amorphous Ga-Zn mixed oxide with a molar Ga-to-Zn ratio of 1:2, O atom (of those within 4 Å) whose 1s level changes most at an O vacancy (charge +2) / HSE06 ΔSCF on r2SCAN geometries (remark: not checked against measurements; a learned potential made the glass; most sites include a lasting rearrangement of the glass) / O 1s binding energy shift scatter (1σ, 31 sites) 0.56 eV
amorphous In-Ga-Zn oxide (In:Ga:Zn = 3:1:2), hydroxyl's O at interstitial H (charge +1) / LAK ΔSCF on r2SCAN geometries (remark: a learned potential made the glass; some sites aren't minima in HSE06; some sites include a lasting rearrangement of the glass) / O 1s binding energy shift scatter (1σ, 29 sites) 0.38 eV
amorphous In-Zn mixed oxide with a molar In-to-Zn ratio of 2:1, hydroxyl's O at interstitial H (charge +1) / r2SCAN ΔSCF (remark: a learned potential made the glass; some sites aren't minima in HSE06; some sites include a lasting rearrangement of the glass) / O 1s binding energy shift scatter (1σ, 32 sites) 0.33 eV